Simulation summary

GaAl5P6 (Cm, no. 8), (100) in-plane biaxial strain of +1% by DFT-PBEsol → largest Al–ligand distance in the first coordination shell 2.378 Å, lattice strain Δd/d0 of the (100) planes -1.027 %
AlInGa4As6 (Cm, no. 8), (001) in-plane biaxial strain of +2.4% by DFT-PBEsol → largest Al–ligand distance in the first coordination shell 2.523 Å, lattice strain Δd/d0 of the (001) planes -1.168 %
La2YAl3O9 (Cmmm, no. 65) by DFT-PBEsol → largest Al–ligand distance in the first coordination shell 1.886 Å
Ba3Al2Si2 (Immm, no. 71), (001) in-plane biaxial strain of +1% by DFT-r2SCAN → largest Al–ligand distance in the first coordination shell 2.592 Å, lattice strain Δd/d0 of the (001) planes -0.645 %
InGa2AlP4 (Amm2, no. 38) by DFT-PBEsol → largest Al–ligand distance in the first coordination shell 2.406 Å
PtNi2Al3 (Fmm2, no. 42), under uniaxial strain of +1.2% in the [100] direction by DFT-r2SCAN → largest Al–ligand distance in the first coordination shell 2.468 Å, mean ε_trans -0.304 %
In3Al3As2Sb4 (Cm), +2.25% uniaxial strain along [001] by DFT-PBE → largest Al–ligand distance in the first coordination shell 2.806 Å, mean ε_trans -0.603 %
In2AlAsSb2 (Imm2), +1.2% biaxial strain in the (100) plane by DFT-r2SCAN → largest Al–ligand distance in the first coordination shell 2.688 Å, lattice strain Δd/d0 of the (100) planes -0.732 %
NbRuCuAl (Pmmm) by DFT-r2SCAN → largest Al–ligand distance in the first coordination shell 2.691 Å
CoNiAl2 (Cmcm, no. 63) by DFT-PBE → largest Al–ligand distance in the first coordination shell 2.899 Å
BaIn2Al2 (Imm2, no. 44), (001) in-plane biaxial strain of +2.4% by DFT-PBEsol → largest Al–ligand distance in the first coordination shell 2.890 Å, lattice strain Δd/d0 of the (001) planes -2.047 %
Ga5AlN6 (Cm, no. 8), (010) in-plane biaxial strain of +0.8% by DFT-PBEsol → largest Al–ligand distance in the first coordination shell 1.908 Å, lattice strain Δd/d0 of the (010) planes -0.426 %
GaAlAs2 (Cm), +1.6% biaxial strain in the (100) plane by DFT-PBEsol → largest Al–ligand distance in the first coordination shell 2.484 Å, lattice strain Δd/d0 of the (100) planes -0.708 %
Cr2AlAs (P21), +3% biaxial strain in the (100) plane by DFT-PBEsol → largest Al–ligand distance in the first coordination shell 3.124 Å, lattice strain Δd/d0 of the (100) planes -2.036 %
Ni2AgCuAl2 (Amm2), +3.6% biaxial strain in the (001) plane by DFT-PBEsol → largest Al–ligand distance in the first coordination shell 3.162 Å, lattice strain Δd/d0 of the (001) planes -1.917 %
ordered Ga0.75Al0.25N (Pm, no. 6), (001) in-plane biaxial strain of -0.75% by DFT-PBE → largest Al–ligand distance in the first coordination shell 1.911 Å, lattice strain Δd/d0 of the (001) planes 0.456 %
InGaAlSb3 (Imm2) by DFT-PBEsol → largest Al–ligand distance in the first coordination shell 2.683 Å
Ta3Al5 (Pmmm, no. 47), (001) in-plane biaxial strain of +1% by DFT-PBE → largest Al–ligand distance in the first coordination shell 3.008 Å, lattice strain Δd/d0 of the (001) planes -0.926 %
SrCaAl4Si4 (P2/m, no. 10), (001) in-plane biaxial strain of -2% by DFT-PBE → largest Al–ligand distance in the first coordination shell 2.603 Å, lattice strain Δd/d0 of the (001) planes 1.157 %
Al4P3As (Amm2), +1% biaxial strain in the (001) plane by DFT-PBE → largest Al–ligand distance in the first coordination shell 2.462 Å, lattice strain Δd/d0 of the (001) planes -0.979 %
In3GaAl2N6 (Cm, no. 8), (100) in-plane biaxial strain of -1% by DFT-PBE → largest Al–ligand distance in the first coordination shell 1.960 Å, lattice strain Δd/d0 of the (100) planes 0.845 %
AlVAs2I2 (Amm2, no. 38), under uniaxial strain of +3% in the [100] direction by PBE+D3(BJ) → largest Al–ligand distance in the first coordination shell 2.550 Å, mean ε_trans -0.012 %
LaYAl2O6 (Imm2, no. 44), under uniaxial strain of -3% in the [001] direction by DFT-PBEsol → largest Al–ligand distance in the first coordination shell 1.939 Å, mean ε_trans 0.841 %
Sb2TiAlO6 (Pmm2, no. 25) by DFT-PBEsol → largest Al–ligand distance in the first coordination shell 1.927 Å